{"formula": "triclinic C₂₆H₃₂F₂S₂", "sg": "P1̄", "xc": "r²SCAN+rVV10", "distance to the next valence band [eV]": 0.61}
{"formula": "orthorhombic Ra₂SrF₆", "sg": "Immm", "xc": "r2SCAN meta-GGA", "mean Bader charge (Ra) [e]": 1.75, "mean Bader charge (Sr) [e]": 1.73, "mean Bader charge (F) [e]": -0.87}
{"formula": "monoclinic Sr₂Rh₂Ga", "sg": "C2/c", "xc": "r2SCAN meta-GGA", "mean Bader charge (Sr) [e]": 1.26, "mean Bader charge (Rh) [e]": -1.25, "mean Bader charge (Ga) [e]": -0.03}
{"formula": "monoclinic C₈H₁₀O₄", "sg": "P2₁/c", "xc": "r²SCAN+rVV10", "nearest neighbours (H–O) [Å]": 1.02, "nearest neighbours (C–H) [Å]": 1.08, "nearest neighbours (C–O) [Å]": 1.24, "nearest neighbours (C–C) [Å]": 1.36}
{"formula": "monoclinic CoNiPd₄", "sg": "C2/m", "xc": "r2SCAN meta-GGA", "net moment [μB/atom]": 0.00}
{"formula": "Sr3Mg2In7", "sg": "R-3m", "xc": "r2SCAN meta-GGA", "absorption of a small sphere in water (400 to 700 nm) [μm²/μm³]": 15, "absorption of a small sphere in water (700 to 1350 nm) [μm²/μm³]": 3.9}
{"formula": "tetragonal TaFe₄Ni₁₅", "sg": "P4/mmm", "xc": "r2SCAN meta-GGA", "field gradient Vzz (Ta) [×10²¹ V/m²]": 1.06, "field gradient's asymmetry (Ta)": 0.00, "quadrupole coupling size (Ta) [MHz]": 81.0, "highest NQR line (Ta) [MHz]": 17.4}
{"formula": "orthorhombic Mg₃MoN₄", "sg": "Pmn2₁", "xc": "r2SCAN meta-GGA", "elastic constant (C11) [GPa]": 224, "elastic constant (C12) [GPa]": 102, "elastic constant (C13) [GPa]": 92.4, "elastic constant (C22) [GPa]": 222, "elastic constant (C23) [GPa]": 91.8, "elastic constant (C33) [GPa]": 157}
{"formula": "hexagonal Ti₅NbSn₃", "sg": "P6₃/mcm", "xc": "r2SCAN meta-GGA", "states at Fermi level with spin-orbit coupling [per eV per atom]": 0.64}
{"formula": "cubic LiPtGa₂", "sg": "Fm3̄m", "xc": "r2SCAN meta-GGA", "elastic constant (C11) [GPa]": 135, "elastic constant (C12) [GPa]": 114, "elastic constant (C44) [GPa]": 69.5}
{"formula": "rhombohedral Y₃TiFe₈", "sg": "R3m", "xc": "r2SCAN meta-GGA", "mean Bader basin volume (Y) [Å³]": 14.8, "mean Bader basin volume (Ti) [Å³]": 13.0, "mean Bader basin volume (Fe) [Å³]": 16.6}
{"formula": "BiMgCoO5", "sg": "P21/c", "xc": "r²SCAN+U", "distance to the next valence band of its spin [eV]": 0.17}
{"formula": "tetragonal BaPd₂GeSb", "sg": "P4/nmm", "xc": "r2SCAN meta-GGA", "unscreened plasma energy of free electrons [eV]": 4.60, "least unscreened plasma energy over polarisations [eV]": 3.30, "lowest plasmon [eV]": 12.06, "plasmonic quality −ε1/ε2 at 633 nm": 0.86, "sunlight absorbed by an opaque piece [%]": 39, "daylight through a 10 nm film [%]": 55}
{"formula": "rhombohedral Fr₄NaCl₅", "sg": "R3̄m", "xc": "r²SCAN+rVV10", "mean electron mass [m_e]": 0.37}
{"formula": "PmTmCl3", "sg": "C2/m", "xc": "r²SCAN+rVV10 shifted to the HSE06 gap", "remark": "4f levels left out", "calculated onset above band gap [eV]": 0.18, "onset of direct absorption at 10 per μm [eV]": 1.47, "direct absorption at 589 nm [per μm]": 30, "efficiency of an ideal solar cell 0.5 μm thick by direct absorption [%]": 27.5}
{"formula": "orthorhombic SrYAuTeSe₂", "sg": "Cmcm", "xc": "r²SCAN+rVV10", "energy of formation [eV/atom]": -1.57}
{"formula": "tetragonal La₂ZrAg", "sg": "P4/mmm", "xc": "r2SCAN meta-GGA", "absorption of a small sphere in water (400 to 700 nm) [μm²/μm³]": 17, "absorption of a small sphere in water (700 to 1350 nm) [μm²/μm³]": 3.7}
{"formula": "monoclinic Sr₂CoScO₅", "sg": "P2₁", "xc": "r²SCAN+U", "elastic constant (C46) [GPa]": -2.1}
{"formula": "trigonal RbTlSe", "sg": "P3m1", "xc": "r²SCAN+rVV10", "energy of formation [eV/atom]": -0.84}
{"formula": "monoclinic AgPbBr₄", "sg": "P2₁/c", "xc": "r²SCAN+rVV10", "states at the Fermi level per eV per atom of its element (Ag 4d)": 0.92, "states at the Fermi level per eV per atom of its element (Pb 6s)": 0.24, "states at the Fermi level per eV per atom of its element (Pb 6p)": 0.067, "states at the Fermi level per eV per atom of its element (Br 4p)": 0.76}
{"formula": "rhombohedral Sc₄Rh₂CuZn", "sg": "R3̄m", "xc": "r2SCAN meta-GGA", "interband ε2 (3 eV)": 8.8, "interband ε2 (5 eV)": 11}
{"formula": "monoclinic C₁₂H₁₂BrP", "sg": "C2/m", "xc": "r²SCAN+rVV10", "mean electron mass [m_e]": 2.10}
{"formula": "LaAu3(CN)6·3H2O", "sg": "P63/mcm", "xc": "r²SCAN+rVV10", "nearest neighbours (O–H) [Å]": 0.97, "nearest neighbours (C–N) [Å]": 1.16, "nearest neighbours (Au–C) [Å]": 1.98, "nearest neighbours (La–O) [Å]": 2.49}
{"formula": "orthorhombic Rb₂MnBr₂Cl₂", "sg": "Immm", "xc": "r²SCAN+U+rVV10", "electron mass (along a) [m_e]": 0.45, "electron mass (along b) [m_e]": 1.3, "electron mass (along c) [m_e]": 1.5}
{"formula": "tetragonal Sr₂PdAu₃Al₄", "sg": "P4̄m2", "xc": "r2SCAN meta-GGA", "calculated band gap [eV]": 0.00}
{"formula": "orthorhombic NiTi₂O₅", "sg": "Cmcm", "xc": "r²SCAN+U", "hole mass (along a) [m_e]": 1.1, "hole mass (along b) [m_e]": 4.7, "hole mass (along c) [m_e]": 5.5}
{"formula": "tetragonal ScAg₈", "sg": "I4/mmm", "xc": "r2SCAN meta-GGA", "bulk modulus [GPa]": 100}
{"formula": "Zr5TaRu6", "sg": "Immm", "xc": "r2SCAN meta-GGA", "nearest neighbours (Ta–Ru) [Å]": 2.76, "nearest neighbours (Zr–Ru) [Å]": 2.77}
{"formula": "tetragonal Sc₂CoPtC", "sg": "P4/mmm", "xc": "r2SCAN meta-GGA", "mean Bader basin volume (Sc) [Å³]": 10.0, "mean Bader basin volume (Co) [Å³]": 13.6, "mean Bader basin volume (Pt) [Å³]": 28.3, "mean Bader basin volume (C) [Å³]": 12.2}
{"formula": "monoclinic La₅Pd₂Au₅", "sg": "C2/m", "xc": "r2SCAN meta-GGA", "elastic constant (C44) [GPa]": 23.0, "elastic constant (C55) [GPa]": 18.9, "elastic constant (C66) [GPa]": 20.2, "elastic constant (C15) [GPa]": 10.4, "elastic constant (C25) [GPa]": 2.3, "elastic constant (C35) [GPa]": -2.8}
{"formula": "monoclinic Mg₂FeWO₆", "sg": "P2₁/c", "xc": "r²SCAN+U", "electron density of states mass [m_e]": 3.0, "effective density of conduction states at 300 K [per cm³]": 1.3e+20, "distance to the next conduction band of its spin [eV]": 0.03, "hole mass [m_e]": 37, "hole density of states mass [m_e]": 20, "effective density of valence states at 300 K [per cm³]": 2.2e+21}
{"formula": "cubic Sr₃LaBi₃", "sg": "P2₁3", "xc": "r²SCAN shifted to the HSE06 gap with spin–orbit coupling", "refractive index at long wavelengths": 3.66, "electronic permittivity": 13.4, "refractive index at 589 nm": 3.55, "onset of direct absorption at 1 per μm [eV]": 0.71, "calculated onset above band gap [eV]": 0.08, "onset of direct absorption at 10 per μm [eV]": 1.32}